Simulation summary

Task: estimate the HSE06 result for monoclinic AgMgBeAlTe4 in Pc (carriers: holes).
Answer: HSE06 hole effective mass along the lightest direction 0.41 m_e, HSE06 hole effective mass along the heaviest direction 1.12 m_e, assured DOS mass m_d* for holes from HSE06 0.58 m_e, hole Fermi surface complexity factor (HSE06) 0.9, assured HSE06 complexity factor for holes 0.9 and minimum vertical separation between the two highest valence bands near the VBM (HSE06) 0.04 eV

Task: estimate the r2SCAN+rVV10 result for HgBeSe2 in I-42d.
Answer: elastic shear modulus 29 GPa and elastic modulus 76 GPa

Task: estimate the r2SCAN result for tetragonal Y-Fe-Sn compound YFe5Sn in P4/nmm.
Answer: calculated band gap 0.00 eV

Q: What does PBEsol give for monoclinic scandium molybdenum nitride Sc4Mo12N21 in Cm?
A: The density ρ is 7.19 g/cm^3, the ΔE vs. competing phases is -43 meV per atom and the total density of states (TDOS) at E_F is 0.09 per eV per atom.